Simulation summary

SiHF_ads → SiH_ads + F_ads on silicon-terminated NbSi2(10-12) was studied in rev-vdW-DF2 (remark: the surface itself rearranges), where its d(F–Si) at the transition state for the bond being cleaved equals 2.25 Å, its magnitude of the imaginary frequency at the transition state in the rigid-slab approximation equals 144 cm-1, its net adsorbate charge at the transition state from Bader analysis equals -0.65 e and its zero-point energy contribution to the forward activation barrier equals -0.03 eV.
dissociation of adsorbed SiHF3 into SiHF2* and F* on Si-terminated C54 TiSi2(111) was studied in rev-vdW-DF2 (remark: a lower path, on which other bonds change too, may exist), where its d(F–Si) at the transition state for the bond being cleaved equals 1.73 Å, its magnitude of the imaginary frequency at the transition state in the rigid-slab approximation equals 113 cm-1, its net adsorbate charge at the transition state from Bader analysis equals -0.46 e and its zero-point energy contribution to the forward activation barrier equals -0.04 eV.